DFT results

Formula  Space group  System  Theory  Energy of substitution [eV]
Sr5Sn3  #69  As_Sn defect (8-fold site), 1/12 substitution  PBEsol  -0.53
Mg2CdZnS4  #121  Bi_Cd defect, 1/4 substitution  r²SCAN+D3(BJ)-ATM  3.07
LaZnGa3  #107  Al_Ga defect (5-fold site), 1/15 substitution  PET-OMat-S (machine-learned potential)  0.20
Sr2Pd4In3Ga  #115  Y_Sr defect, 1/8 substitution  PBEsol  0.16
Cr3Si-type Mo3Al  -  Ti_Mo defect, 1/24 substitution  HSE06  -0.43
Hf4SSe6Te  #156  O_Se defect (site 6 of 6), 1/24 substitution  r²SCAN+D3(BJ)-ATM  -2.46
Ti2AgAl3  #166  Hg_Al defect, 1/12 substitution  PBEsol  0.90
rock-salt InTe  -  Au_In defect, 1/16 substitution  vdW-DF3-opt2  0.55